Crystal	Space group	Theory	Volume per atom [Å³ per atom]
F6 Hg1 Rb2 Zn1	Fm-3m	PBEsol+D3	15.9
In6GaP7	R3m	DFT (PBEsol)	24.6